Simulation summary

Mg$_{2}$ZnO$_{3}$ in P-3m1, (0001)-plane biaxial strain: -1.2%; DFT-LDA; lattice strain perpendicular to the (0001) planes: 0.674 %
Ga$_{3}$PAs$_{2}$ in P3m1, (0001)-plane biaxial strain: +1.5%; GGA-PBE; lattice strain perpendicular to the (0001) planes: -0.603 %
WSiC$_{2}$ in P3m1, (0001)-plane biaxial strain: -1%; GGA-PBE; lattice strain perpendicular to the (0001) planes: 0.524 %
ZrCo$_{6}$Ge$_{3}$Si$_{3}$ in P-6m2, (0001)-plane biaxial strain: +1%; GGA-PBEsol; lattice strain perpendicular to the (0001) planes: -0.533 %